First-principles data

Q: What does r2SCAN+rVV10 give for a parallel bilayer of MoSe2 sliding from AbA BcB to AbA CaC stacking (under a vertical pressure of 8 GPa, sites lettered from the bottom, anions in capitals) (remark: not checked against measurements)?
A: The lattice constant (fixed at the lone layer's) is 3.302 Å, the change in the electrostatic potential step (vacuum above minus below) is 249.0 mV, the switchable 2D polarization (half the magnitude of the change in the vertical dipole per area) is 1.102 pC/m, the sliding barrier is 61.28 meV per unit cell, the sliding barrier per area is 6.489 meV/Å² and the peak interlayer shear stress is 1698 MPa.

Q: What does LDA on r2SCAN+rVV10 geometries give for a free-standing rutile (P42/mnm) TiO$_{2}$(101) slab with 6 cation layers (2×1 supercell, 5 H$_{2}$O adsorbed on each surface per 50 Å² cell) (remark: not checked against measurements; some molecules are loosely bound and turn easily; sensitive to the arrangement of H)?
A: The magnitude of the difference between its faces' vacuum levels is 0.23 eV.

Task: estimate the rev-vdW-DF2 result for the reaction CH3NCH2* → CH3NCH* + H* on Mo/Si-terminated tetragonal MoSi2(110) (remark: this method missed its lab check).
Answer: activation barrier from the adsorbed reactant 0.59 eV and energy of the transition state relative to the gas-phase reactant -1.56 eV

Task: estimate the r2SCAN meta-GGA result for a silicon dopant on an aluminum site (Si$_{Al}$) in YAG (YAG) (24d Wyckoff site with 4 oxygen neighbors, average site–O distance 1.77 Å).
Answer: unpaired electrons (charge +1) 0.0 and unpaired electrons (charge 0) 1

Task: estimate the HISS result for a lithium dopant on a hafnium site (Li$_{Hf}$) in monoclinic hafnium oxide (spin-polarized, total moment 3 μB at charge state +2 and 2 μB at charge state +1) (remark: the same atoms are lower as another defect; the spin is unsure; such values missed their lab check).
Answer: effective phonon energy (charge +2, along the +2/+1 configuration coordinate) 27 meV, relaxation energy (charge +1, from the geometry of charge +2) 1.47 eV, Huang Rhys factor (charge +1, from the geometry of charge +2) 44, effective phonon energy (charge +1, along the +2/+1 configuration coordinate) 29 meV and emission width at 0 K (electron capture at charge +2) 0.56 eV

Q: What does RPBE-D3//r2SCAN+rVV10 give for atomic O adsorbed on hydroxylated bixbyite Y2O3(111), with 3.1 bridging OH per nm² (adsorbate loading of 0.52 per nm²) (remark: not checked against measurements; a bond of the surface opens)?
A: The adsorption energy (negative if bound) is -2.81 eV and the adsorption energy (against half a free O2 molecule) is 0.09 eV.

Task: estimate the r2SCAN+rVV10//rev-vdW-DF2 result for the reaction CH3NCH* → CH2NCH* + H* on Si-terminated CoSi2(111) (remark: the same calculation in rev-vdW-DF2 missed its lab check).
Answer: activation barrier from the adsorbed reactant 1.48 eV

Q: What does optB88-vdW//r2SCAN+rVV10 give for the reaction HfCp(NMe2)3 → Hf(C5H5)(NMe2)2* + NMe2* (HfCp(NMe2)3 = (cyclopentadienyl)tris(dimethylamido)hafnium) at a full inhibitor layer of hexanethiol (bound by HexSH → C6H13S* + ½ H2; 6.1 per nm²), less one molecule per cell, on bare Cu(111) (1.48 nm² cell) (remark: not checked against measurements; a lower path may exist; a surface atom is drawn up, over an unknown barrier; from a constrained structure, not a true saddle; the inhibitors move aside, over an unknown barrier)?
A: The transition-state energy (relative to the separated reactants) is 6.98 eV, the activation barrier (from the adsorbed state) is 7.81 eV and the shift of the transition-state energy by the inhibitor (inhibited less uninhibited surface, each at its best site) is 7.38 eV.

Task: estimate the PBEsol (partly with r2SCAN force constants) + T-matrix and Boltzmann transport result for H on O's site in ZnInGaO4 (R3m) (ordered model, (1 Ga + 3 Zn)-coordinated O site, charge +1, no free-carrier scattering, averaged over directions) (remark: the same calculation in r2SCAN missed its lab check on dopants that give free carriers; the defect's scattering is probably a little low; the real, disordered material conducts heat much less well).
Answer: lattice thermal conductivity at 300 K (1e17 defects/cm³) 23.2 W/(m K), lattice thermal conductivity at 300 K (1e18 defects/cm³) 23.2 W/(m K), lattice thermal conductivity at 300 K (1e19 defects/cm³) 22.6 W/(m K), lattice thermal conductivity at 300 K (1e20 defects/cm³) 19.4 W/(m K) and lattice thermal conductivity at 300 K (1e21 defects/cm³) 12.9 W/(m K)

Q: What does DFT (PBEsol) give for a hydrogen interstitial (H$_{i}$) in cubic molybdenum (Im$\bar{3}$m) (remark: not checked against measurements)?
A: The formation energy relative to that of H's most stable site is 0.00 eV.

Q: What does r2SCAN-D4//ωB97X-D3(BJ) give for the gas-phase dissociation GeH2(PH3) → GeH(PH3) + H (remark: not checked against measurements)?
A: The bond dissociation energy at 0 K is 2.82 eV.

Q: What does rev-vdW-DF2 give for Ni(dmap) adsorbed on Ni-terminated δ-Ni2Si(100) (axes b < a < c) (dmap: 1-dimethylamino-2-propoxide) (remark: this method missed its lab check)?
A: The formation energy (against Ni(s), CH4(g), H2O(g), NH3(g) and H2(g)) is 2.76 eV.

Task: estimate the HSE06 on r2SCAN+rVV10 geometries result for N-doped 2H-WSe$_{2}$ (P63/mmc, 6.25% of Se sites substituted, 2.0×10²¹ cm⁻³) (layered crystal in bulk form, neutral dopant superlattice, r2SCAN+rVV10 cell parameters of the undoped host, SOC excluded) (remark: not checked against measurements; its carriers are neither clearly free nor bound; the valence band edge is ill-defined).
Answer: shift on doping of the lowest level into which the valence band edge splits -0.441 eV, spectral weight of the lowest level into which the valence band edge splits 53 %, shift on doping of the second-lowest level into which the valence band edge splits 1.347 eV and spectral weight of the second-lowest level into which the valence band edge splits 37 %

Q: What does ωB97M-V//r2SCAN+rVV10 give for trisilylamine adsorbed on β-Si3N4(0001) with 6.0 NH2 and 6.0 NH per nm² (coverage 0.67 per nm², intact) (remark: not checked against measurements)?
A: The adsorption energy (negative if bound) is -0.55 eV.

Task: estimate the harmonic transition-state theory on rev-vdW-DF2 result for cyclo[CH$_{2}$CH$_{2}$CH$_{2}$CH$_{2}$CHCH]* → cyclo[CH$_{2}$CH$_{2}$CH$_{2}$CHCHCH]* + H* on Si-terminated tetragonal WSi$_{2}$(112) (remark: this method missed its lab check on barriers).
Answer: log10 of the forward rate constant in s⁻¹ (200 °C) 8.2, log10 of the forward rate constant in s⁻¹ (300 °C) 9.1, log10 of the forward rate constant in s⁻¹ (400 °C) 9.8, log10 of the backward rate constant in s⁻¹ (300 °C, per site at unit coverages) 6.0 and log10 of the reaction probability per collision from the gas (300 °C) 0.0

Task: estimate the r2SCAN+rVV10 result for the reaction O-H* + SiH3Cl → O-SiH2Cl* + H2 on methylated a-SiO$_{2}$ slab modeling SiOCH, bearing 2.8 Si-CH$_{3}$ groups and 1.4 OH groups per nm² (lateral cell area: 1.45 nm²) (remark: one patch of a glass that a learned potential made; the slab may have a lower form).
Answer: Bader charge of the reacting O atom at the transition state -1.56 e and Bader charge of the reacting Si atom at the transition state 2.92 e

Q: What does r2SCAN+rVV10 give for rocksalt-structured GaN with 4.17% of its cation sites taken by Zn and 4.17% by Si (stress-free, Ga$_{44}$Zn$_{2}$Si$_{2}$N$_{48}$ SQS supercell, one configuration)?
A: The effective coordination number of Ga is 5.9, the mean bond length of Ga is 2.101 Å, the effective coordination number of Si is 6.0, the mean bond length of Si is 1.953 Å, the effective coordination number of Zn is 6.0 and the mean bond length of Zn is 2.180 Å.

Task: estimate the transition-state theory on optB88-vdW//r2SCAN+rVV10 result for the reaction Hf(NMe2)4 → C8H23HfN4* + H* (by C-H scission, on the surface's metal atoms; Hf(NMe2)4 = tetrakis(dimethylamido)hafnium) at a full inhibitor layer of 3-hexyne (bound by hexyne → C6H9* + ½ H2; 2.8 per nm²) on clean TiN(100) surface (surface cell area 1.78 nm², p = 10 Pa) (remark: not checked against measurements; a product has no bond to the surface, and might desorb; assumes that the H is carried off; from a constrained structure, not a true saddle; its electronic state is in doubt; with estimated vibrations).
Answer: log10 of the net rate per site in s⁻¹, ignoring competing reactions (150 °C) -16.3, log10 of the net rate per site in s⁻¹, ignoring competing reactions (250 °C) -14.7 and log10 of the net rate per site in s⁻¹, ignoring competing reactions (350 °C) -13.5

Q: What does HSE06 on r2SCAN+rVV10 geometries give for zinc blende Al0.67Sc0.33N with Ca on 8.33% of the cation sites and O on 8.33% of the anion sites (stress-free, one quasi-random Al28Sc16Ca4N44O4 cell) (remark: this method missed its lab check)?
A: The theoretical band gap (counting any defect levels) is 3.57 eV.

Q: What does HSE06 on r2SCAN+rVV10 geometries give for wurtzite-structure Al$_{0.67}$Sc$_{0.33}$N with 6.25% anion-site occupancy by oxygen and 2.08% charge-compensating metal-site vacancies (stress-free, single Al$_{31}$Sc$_{16}$N$_{45}$O$_{3}$ special quasirandom structure, collective polarization reversal through the hexagonal-BN-like intermediate)?
A: The theoretical band gap (at the transition state) is 3.06 eV.

Task: estimate the a collision-limit estimate on PBE0-D3(BJ) with Lindemann falloff result for the gas-phase reaction Al(MeCp)I2 → Al(MeCp)I + I (remark: not checked against measurements).
Answer: log10 of an upper bound on the rate constant in s⁻¹ (300 °C, in 100 Pa of N2) -11.3

Task: estimate the rev-vdW-DF2 result for OH adlayer on Al-terminated RuAl(100) (simulation cell of 1.07 nm² in the surface plane) (remark: not checked against measurements; at best metastable in rev-vdW-DF2; lies above a mixture of thinner and denser layers in rev-vdW-DF2).
Answer: mean formation energy per adsorbate (15.8 per nm², against H2O(g) and H2(g)) -1.07 eV

Task: estimate the harmonic transition-state theory on optB88-vdW//rev-vdW-DF2 result for the reaction Ni(CO)4* → Ni(CO)3* + CO* on Al/Ni-terminated NiAl(110) (remark: the same calculation in rev-vdW-DF2 missed its lab check on barriers).
Answer: log10 of the forward rate constant in s⁻¹ (200 °C) 10.3, log10 of the forward rate constant in s⁻¹ (300 °C) 10.7, log10 of the forward rate constant in s⁻¹ (400 °C) 10.9, log10 of the backward rate constant in s⁻¹ (300 °C, per site at unit coverages) -1.9 and log10 of the reaction probability per collision from the gas (300 °C) -1.7

Task: estimate the r2SCAN-D4/SMD//B3LYP-D4 result for the aqueous cleavage of the Si-N bond of Si(OH)2-NH in the ring Si(OH)2NH(SiH2NH)2 (a cluster model of silicon nitride) by acid hydrolysis with H3O⁺ (3 further explicit waters, etchant at 1 mol/L, associative path) (remark: this method missed its lab check; in ωB97M-V/SMD it lies below a neighboring minimum, so is no barrier from that side).
Answer: Gibbs energy of the second transition state relative to the separated reactants (2 H transfers, 25 °C) 25.9 kJ/mol and Gibbs energy of the third transition state relative to the separated reactants (Si-N breaks, 25 °C) 37.0 kJ/mol

Q: What does ωB97M-V/SMD//B3LYP-D4 give for the aqueous cleavage of the Si-Si bond of SiH2(OH)-Si(SiH3)3 (a cluster model of silicon) by HF2⁻ (3 further explicit waters, etchant at 1 mol/L, associative path) (remark: this method missed its lab check)?
A: The Gibbs energy barrier at 25 °C (largest rise from the reactants or any minimum reached first) is 44.1 kJ/mol, the log10 of the Eyring rate per bond in s⁻¹ (25 °C, 1 mol/L of etchant) is 5.1 and the log10 of the second-order Eyring rate constant per bond in L mol⁻¹ s⁻¹ (25 °C, dilute limit) is 5.1.

Task: estimate the HSE06 on r2SCAN geometries result for Zn substituting for In at the (110) antiphase boundary in cubic indium arsenide (F$\bar{4}$3m) (with an in-plane translation away from the ideal structure, q = -1) (remark: not checked against measurements).
Answer: segregation energy (on the site nearest the fault plane, negative if bound) 0.134 eV and segregation energy (on the lowest site near the fault, negative if bound) -0.021 eV

Task: estimate the r2SCAN-D4/SMD//B3LYP-D4 result for the aqueous-phase attack of the H$_{2}$F$_{3}$⁻ ion that cleaves the Si–N bond of Si(NHSiH$_{3}$)$_{3}$-NH$_{2}$ (a cluster representing silicon nitride) (3 additional explicit H₂O, etchant at 1 mol L⁻¹, associative reaction path) (remark: this method missed its lab check; the change with temperature is unreliable; ωB97M-V's Si-N barriers are far below those from measured etch rates).
Answer: log10 of the Eyring rate per bond in s⁻¹ (80 °C, 1 mol/L of etchant) 8.9

Q: What does PBEsol + Landauer transport give for the Σ77 (645)[11-2] symmetric tilt grain boundary in bcc W (remark: the same calculation in r2SCAN missed its lab check)?
A: The specific resistance is 1.23 fΩ m², the mean electron reflection probability is 53.2 % and the Landauer conductance per area is 0.4332 ×10¹⁵ S/m².

Task: estimate the transition-state theory on optB88-vdW//r2SCAN+rVV10 result for acetylacetone (enol) adsorbed on AlN(0001), with NH2 on three in four of the top Al atoms and NH3 on the rest (1.00 nm² cell) (remark: not checked against measurements; the polar slab has an unscreened field).
Answer: Arrhenius activation energy of molecular desorption (250 °C) 0.61 eV, log10 of the rate constant of molecular desorption in s⁻¹ (150 °C) 9.6, log10 of the rate constant of molecular desorption in s⁻¹ (250 °C) 11.0, log10 of the rate constant of molecular desorption in s⁻¹ (350 °C) 11.9 and log10 of the rate constant of molecular desorption in s⁻¹ (450 °C) 12.5

Q: What does r2SCAN + a Boltzmann size-effect model give for CuAu-type LiBi ((110) single crystal, transport along [001], fully diffuse surface scattering (p = 0)) (remark: not checked against measurements; its bulk resistivity comes from a calculation that missed its lab check)?
A: The thin-film resistivity at 295 K (5 nm thick) is 34.3 μΩ cm, the thin-film resistivity at 295 K (10 nm thick) is 28.4 μΩ cm and the thin-film resistivity at 295 K (20 nm thick) is 25.2 μΩ cm.

Task: estimate the RPBE-D3//r2SCAN+rVV10 result for RuCp2 adsorbed on fluorinated β-Ga2O3(010), with 2.9 terminal F and 8.7 bridging F per nm² (molecular adsorption, coverage 0.73 nm⁻²) (remark: not checked against measurements; the surface is metastable, as it has a lower form; a bond of the surface opens).
Answer: adsorption energy (negative if bound) -1.22 eV

Q: What does ωB97M-V//ωB97X-D3(BJ) give for the gas-phase dissociative electron attachment e⁻ + IrMe(CO) → IrMe⁻ + CO (remark: not checked against measurements)?
A: The thermochemical threshold energy at 0 K is 0.91 eV.